Calculated properties

Compound  Space group  Case  Method  Result
RuPd5GeSi2  Amm2  (110) slab, 5.2 Å film  DFT-r2SCAN  surface energy 1.6 J m-2
TlSe-type InGaSe2  I4/mcm  (100) surface, 12.2 Å film  DFT-HSE06  theoretical electronic band gap 0.0 eV
InBP2  P3m1  (11-20) slab, 7.2 Å film  DFT-HSE06  theoretical electronic band gap 1.5 eV
WAl5  P6322  -  rVV10  DOS within ~0.4 eV of EF 0.197 states/eV per atom